Computed values

* OH-terminated α-cristobalite SiO$_2$(101) with 4.9 OH nm⁻² as single silanols, reaction O-H* + Ti(OMe)4 → O-Ti(OMe)3* + MeOH (first ligand exchange), slab area 1.63 nm² per cell: HSE06-D3(BJ)//r2SCAN+rVV10 (remark: not checked against measurements) energy of adsorption of the unreacted species (exothermic taken as negative) -0.99 eV, E$_{rxn}$ (non-interacting reactants to non-interacting products) -0.81 eV, ΔE$_{rxn}$ (separated reactants → separated products, best site found) -0.95 eV, E(adsorbed products before desorption) − E(separated reactants) -1.51 eV, E$_{des}$ of the gas-phase product 0.70 eV